Simulation summary

| Crystal | Space group | Case | Theory | Valence band maximum below the vacuum level [eV] |
|---|---|---|---|---|
| alpha-quartz GeO2 | P3121 | (0001) surface, 13.3 Å film | DFT (PBEsol) | 8.34 |
| lithium metagermanate (110) surface | No. 36 | slab thickness = 4.8 Å | DFT (PBE) | 5.91 |